Computed values

Compound & Case & Theory & Remark & Result \\
\hline
bare W(110) & reaction [C6H6N]* + ZrCl4 → Cl* + [C6H6N]ZrCl3* at a full inhibitor layer of aniline (bound by aniline → C6H6N* + ½ H2; 2.7 per nm²), 1.48 nm² cell, gas at 10 Pa & transition-state theory on optB88-vdW//r2SCAN+rVV10 & not checked against measurements; from a constrained structure, not a true saddle; the product can fall back, so it assumes a further step that takes 1 s; with estimated vibrations & common logarithm of the net per-site reaction rate in s⁻¹ at 150 °C, competition from other reactions ignored -1.4; common logarithm of the net per-site reaction rate in s⁻¹ at 250 °C, competition from other reactions ignored -3.8; common logarithm of the net per-site reaction rate in s⁻¹ at 350 °C, competition from other reactions ignored -5.4 \\
a-HfO$_2$ surface covered with fluorine at 6.7 atoms/nm² & reaction HfCp(NMe2)3 → Hf(C5H5)(NMe2)2* + NMe2* (HfCp(NMe2)3 = (cyclopentadienyl)tris(dimethylamido)hafnium), 1.19 nm² cell, gas at 10 Pa & transition-state theory on HSE06-D3(BJ)//r2SCAN+rVV10 & r2SCAN+rVV10 missed its lab check on sticking probabilities; a higher saddle may lie on the way; no saddle was found; one patch of a glass that a learned potential made; the product can fall back, so it assumes a further step that takes 1 s; the slab has a lower form & common logarithm of the net per-site reaction rate in s⁻¹ at 150 °C, competition from other reactions ignored 4.1; common logarithm of the net per-site reaction rate in s⁻¹ at 250 °C, competition from other reactions ignored 4.1; common logarithm of the net per-site reaction rate in s⁻¹ at 350 °C, competition from other reactions ignored 3.1; common logarithm of the net per-site reaction rate in s⁻¹ at 450 °C, competition from other reactions ignored 0.4 \\
amorphous SiO$_2$ surface with an OH density of 4.1 nm⁻² & reaction O-H* + Ni(dmap)2 → O-Ni(dmap)* + Hdmap (Ni(dmap)2 = bis(1-dimethylamino-2-propoxo)nickel) at a full inhibitor layer of (dimethylamino)trimethylsilane (bound by SiMe3(NMe2) + H* → SiC3H9* + C2H7N; 2.8 per nm²), 1.45 nm² cell, gas at 10 Pa & transition-state theory on optB88-vdW//r2SCAN+rVV10 & not checked against measurements; crowded by its periodic images; from a constrained structure, not a true saddle; its electronic state is in doubt; one patch of a glass that a learned potential made; the final products' energy is unknown; the slab has a lower form; with estimated vibrations & common logarithm of the net per-site reaction rate in s⁻¹ at 150 °C, competition from other reactions ignored -35.1; common logarithm of the net per-site reaction rate in s⁻¹ at 250 °C, competition from other reactions ignored -29.3; common logarithm of the net per-site reaction rate in s⁻¹ at 350 °C, competition from other reactions ignored -25.3 \\
bare TiN(100) & reaction RuCpEt(CO)2 → Ru(C5H5)(CO)2* + Et* (RuCpEt(CO)2 = dicarbonyl(cyclopentadienyl)(ethyl)ruthenium) at a full inhibitor layer of butanethiol (bound by BuSH → C4H9S* + ½ H2; 5.6 per nm²), 1.78 nm² cell, gas at 10 Pa & transition-state theory on r2SCAN+rVV10 & not checked against measurements; from a constrained structure, not a true saddle; its electronic state is in doubt; the final products' energy is unknown; the reference layer relaxed to a lower form; with estimated vibrations & common logarithm of the net per-site reaction rate in s⁻¹ at 150 °C, competition from other reactions ignored -62.0; common logarithm of the net per-site reaction rate in s⁻¹ at 250 °C, competition from other reactions ignored -50.2; common logarithm of the net per-site reaction rate in s⁻¹ at 350 °C, competition from other reactions ignored -42.2 \\